PBEsol+D3(BJ) run on CsNaBr₂ (space group P4/nmm) (remark: without LO-TO splitting) finished: highest zone-center phonon = 227 cm⁻¹
rVV10 run on C₁₆H₄Br₄N₄ (space group P1̄) (remark: without LO-TO splitting) finished: highest zone-center phonon = 3108 cm⁻¹
PET-OMat-S (machine-learned potential) run on K2ZnCdAs2 (space group P-4m2) (remark: without LO-TO splitting) finished: highest zone-center phonon = 175 cm⁻¹
PET-OMat-S (machine-learned potential) run on Sr₂Mn₂CP₂ (space group C2/m) (remark: without LO-TO splitting) finished: highest zone-center phonon = 666 cm⁻¹
SevenNet-0 (machine-learned potential) run on Cr₂Ru₃Ga (space group P4/mmm) (remark: without LO-TO splitting) finished: highest zone-center phonon = 289 cm⁻¹
PET-OMat-S (machine-learned potential) run on NaTlIn₂ICl₃ (space group Pm) (remark: without LO-TO splitting) finished: highest zone-center phonon = 190 cm⁻¹
PET-OMat-S (machine-learned potential) run on Y2BiS (space group Fd-3m) (remark: without LO-TO splitting) finished: highest zone-center phonon = 233 cm⁻¹
SevenNet-l3i5 (machine-learned potential) run on TiW₃Co₈ (space group P4̄m2) (remark: without LO-TO splitting) finished: highest zone-center phonon = 372 cm⁻¹
HSE06 hybrid DFT run on Pt₂AgIn₄ (space group R3̄m) (remark: without LO-TO splitting) finished: highest zone-center phonon = 157 cm⁻¹
MACE-MPA-0 (machine-learned potential) run on Cd3MgS2Se2 (space group R-3m) (remark: without LO-TO splitting) finished: highest zone-center phonon = 271 cm⁻¹
PET-OMat-S (machine-learned potential) run on Nb2CoZn (space group P4/mmm) (remark: without LO-TO splitting) finished: highest zone-center phonon = 210 cm⁻¹
MACE-MPA-0 (machine-learned potential) run on Cs₂RhCl₄IBr (space group I4mm) (remark: doubtful: it relaxed to a cell whose proportions differ from the given one's by over 8%; without LO-TO splitting) finished: highest zone-center phonon = 261 cm⁻¹
rVV10 run on RuNi₃Al₄ (space group P4/mmm) (remark: without LO-TO splitting) finished: highest zone-center phonon = 405 cm⁻¹
rVV10 run on C₇H₅IO₂ (space group P2₁), at a pressure of 1.5 GPa (remark: without LO-TO splitting) finished: highest zone-center phonon = 3134 cm⁻¹
DFT (PBEsol) run on NbMo₅ (space group P3̄m1) (remark: without LO-TO splitting) finished: highest zone-center phonon = 257 cm⁻¹
DFT (PBEsol) run on NaAuS (space group P6₃/mmc) (remark: without LO-TO splitting) finished: highest zone-center phonon = 176 cm⁻¹
HSE12s run on TaAu₆Sb (space group P4/mmm) (remark: without LO-TO splitting) finished: highest zone-center phonon = 138 cm⁻¹
EAM (force field) run on Au8Ag3 (space group C2/m) (remark: without LO-TO splitting) finished: highest zone-center phonon = 153 cm⁻¹
DFT (PBEsol) run on BaSr₃Pd (space group I4mm) (remark: without LO-TO splitting) finished: highest zone-center phonon = 135 cm⁻¹
MACE-MPA-0 (machine-learned potential) run on Co₅Hg (space group Cmmm) (remark: without LO-TO splitting) finished: highest zone-center phonon = 220 cm⁻¹
PET-OMat-S (machine-learned potential) run on Ga₅AgSeS₇ (space group R3m) (remark: without LO-TO splitting) finished: highest zone-center phonon = 389 cm⁻¹
HSE03 run on Mn₂CoGe (space group P4/mmm) (remark: doubtful: it relaxed to a cell whose proportions differ from the given one's by over 8%; without LO-TO splitting) finished: highest zone-center phonon = 246 cm⁻¹
DFT (PBEsol) run on LaPdAs (space group P6̄m2) (remark: without LO-TO splitting) finished: highest zone-center phonon = 216 cm⁻¹
SevenNet-l3i5 (machine-learned potential) run on NiAg4 (space group Immm) (remark: without LO-TO splitting) finished: highest zone-center phonon = 188 cm⁻¹